Computed values

PET-OMAD-S (machine-learned potential) gives the ordered Sc0.8Al0.2N (100) surface (C2/m) (18.0 Å thin film) a surface energy per unit area of 3.4 J/m^2.
PBE0@PBE gives the Ge1 N4 Si2 (010) surface (P21/m) (7.4 Å thin film) a calculated lowest direct bandgap of 3.012 eV.
r²SCAN gives a sheet of Mo3Se5Te (Cm) (1 layer) (remark: doubtful) an electron affinity χ of 3.8 eV.
PBEsol predicts that In2AlGaP3As (Cm) has a highest zone-center phonon frequency of the computed cell of 420.2 cm⁻¹ and an E_mix (ref. In2Ga2P3As and In2Al2P3As, both Cm) of 2.528 meV atom⁻¹.
PBE gives cubic Rb2Se an electron effective mass m* of 0.32 m_0.
PBE+D3(BJ) gives a neutral Te vacancy (site 4 of 5) in Sb6SeTe8 (Cm) (30-atom cell, from the pure elements) an E_form of 1.6 eV.
SevenNet-0 (machine-learned potential) predicts that a Vac_As^{0} center in Al1 As1 B1 Sb1 (R3m) (28 atoms per supercell, pure elements as reference) (remark: doubtful: it relaxed to a cell whose proportions differ from the given one's by over 8%) has an E_form of -0.4 eV.
MACE-MPA-0 (machine-learned potential) gives a Co_Si^{0} center (next to 3 Co, 6 Si and 1 Ti) in Co1 Ni1 Si6 Ti1 (P3m1) (36 atoms per supercell, pure elements as reference) an E_form of 0.5 eV.
PBE0@PBE gives the Ge2 N4 Sn1 (010) surface (P21/m) (8.1 Å thin film) an IP of 7.0 eV.
PBE gives a Se_Sb center (site 2 of 7) in Al1 Ga4 In2 Sb7 (R3m) (14.3% Se substitution) a lattice constant a of 4.502 angstrom, a c of 75.57 angstrom, a mean dopant-site bond length (CN = 4) of 2.691 angstrom and a volumetric strain based on volume per atom of -0.906 %.
PBE predicts that the CuPt-type In0.5Ga0.5P (11-20) surface (4.1 Å thin film) has an electron affinity χ of 3.6 eV.
rigid-ion Morse (force field) predicts that O12 Si3 Sn2 Ti1 (P2) has an aggregate shear-wave velocity V_S of 2.123 km s⁻¹ and an elastic Debye temperature θ_D of 272.5 K.
SevenNet-l3i5 (machine-learned potential) predicts that an Au_Pd center in δ-Pd2Al3 (1 out of 12) has a ΔE_sub of 0.9 eV.
PET-OMat-S (machine-learned potential) predicts that rock-salt ScBi (Fm-3m) has an E_form of -0.6 eV/atom.
PBE predicts that the (11-20) surface of PtNi2Cu2Al5 (P3m1) (6.0 Å film) has an E_vac − E_F of 4.4 eV.
PBE0@PBE gives an isolated sheet of Bi1 Sb1 Te3 (R3m) (2-layer) a calculated band-gap energy of 1.1 eV.
PBE+D3(BJ) gives a Ga_Se^{0} center in 2H β-GaSe (32 atoms per supercell) (remark: doubtful: the moment doesn't fit the electron count, so bands are partly filled on this k-mesh) a total magnetic moment per cell of 0.778 Bohr magnetons and a max. atomic spin moment m_s of 0.111 Bohr magnetons.
RPBE predicts that an isolated sheet of Bi1 Ga1 S3 has an IP of 6.0 eV.
PBEsol predicts that the Sb2 Sn1 Zn1 (001) surface (P-4m2) (14.1 Å thin film) has an average nearest-neighbor distance of 2.866 angstrom, a geometric slab thickness excluding atomic radii of 13.43 angstrom and a shortest interatomic distance of 2.825 angstrom.
r²SCAN+D4 predicts that a Vac_Cd^{0} center (site 1 of 2) in ordered Ba0.5Sr0.5Cd2P2 (C2/m) (30 atoms per supercell) (remark: doubtful: the moment doesn't fit the electron count, so bands are partly filled on this k-mesh) has a total magnetic moment per cell of 0.505 Bohr magnetons and a max. atomic spin moment m_s of 0.101 Bohr magnetons.
rev-vdW-DF2 predicts that a thin film exposing the (010) face of In1 N3 Sc1 Y1 (around 7 Å in thickness, indices relative to the ordered structure's axes, outermost Y exchanged for Al) has an electron affinity χ of 4.2 eV.
PBE predicts that Bi1 Cs12 Sb3 (Pm-3m) has a cell volume per atom of 52 Å³ per atom.
PBE+D3(BJ) predicts that a W_Mo center (next to 6 S) in Mo1 S1 Se1 (P-3m1) (1 out of 12) has a lattice constant a of 3.211 angstrom, a c of 24.82 angstrom, a mean dopant-site bond length (CN = 6) of 2.412 angstrom and a volumetric strain based on volume per atom of 0.060 %.
PBE+D3(BJ) gives an isolated sheet of Bi2 Te3 (R-3m) (1L) an average nearest-neighbor distance of 3.094 angstrom, a thickness between the outermost atoms of 7.575 angstrom and a lattice constant a of 4.351 angstrom.